formula & symmetry & system & theory & remark & result \\
\hline
MoZrN₂ & P3̄m1, no. 164 & +1.5% biaxial strain parallel to (112̄0) & SCAN & - & density of states within about 0.2 eV of the Fermi level 0.291 states/eV per atom \\
NaMg14V & P-6m2 & -0.8% biaxial strain in the (0001) plane & DFT-PBEsol & - & strain normal to the (0001) plane 0.444 % \\
AlIn₂N₃ & P3̄m1, no. 164 & at 8 gigapascals & WC & - & volume 11 Å³/atom \\
Sn₂NiCo & Pnnm, no. 58 & - & PET-OMat-S (machine-learned potential) & without LO-TO splitting & highest zone-center phonon 241 cm-1 \\
ReWS₃Se & P3m1, no. 156 & - & optB88-vdW & - & density of states within about 0.2 eV of the Fermi level 0.485 states/eV per atom; spin polarisation near the Fermi level 15.05 %; largest spin moment on one atom 0.455 μB \\
Pd₄Pt₂GeSi₂ & Amm2, no. 38 & [001] axis strained uniaxially by +1.6% & DFT-PBE & - & density of states within about 0.2 eV of the Fermi level 0.208 states/eV per atom; energy relative to the unstrained cell 0.893 meV/atom; uniaxial stress, positive in tension 1.267 GPa \\
GeBiSbTe₄ & - & nanosheet & DFT-PBEsol & - & lattice constant a 4.226 Å; mean distance to the nearest neighbour 2.971 Å; height between the outermost atoms 11.04 Å; shortest distance from Ge to its first shell of neighbours 2.807 Å; longest distance from Ge to its first shell of neighbours 2.807 Å \\
ordered Ga₀.₇₅Al₀.₂₅N & Cm, no. 8 & - & PET-OMAD-S (machine-learned potential) & - & volume 11 Å³/atom \\
NbWS4 & P-6m2 & - & PBE+D3(BJ) & - & volume 18 Å³/atom \\
ordered Sn₀.₅Ge₀.₅S & P2₁/m, no. 11 & - & PBE+SOC & - & hole mass (harmonic mean over directions) 0.436 m_e \\
FeRuTi₂ & P4/mmm, no. 123 & - & MACE-MPA-0 (machine-learned potential) & - & bulk modulus 192 GPa \\
In₂GeSiO₇ & Pm, no. 6 & - & DFT-PBE & doubtful & hole mass (harmonic mean over directions) 5.023 m_e \\
Zr₂PbBaO₆ & P4/mmm, no. 123 & - & DFT-HSE06 & - & calculated smallest direct gap 4.747 eV \\
Al₅CoTm₃ & R3̄, no. 148 & - & DFT-PBE & - & formation energy -0.4 eV/atom \\
YScO₃ & R3̄c, no. 167 & - & SevenNet-l3i5 (machine-learned potential) & - & formation energy -3.3 eV/atom \\
La2ScLuO6 & Pm & - & r²SCANh & - & calculated smallest direct gap 4.790 eV \\